GaBNSb in Pmn21 | r2SCAN meta-GGA | density of states within about 0.4 eV of the Fermi level 0.087 states/eV per atom
TaVN2 in Imm2, (100) face, 7.1 Å film | GGA-PBEsol | work function 4.3 eV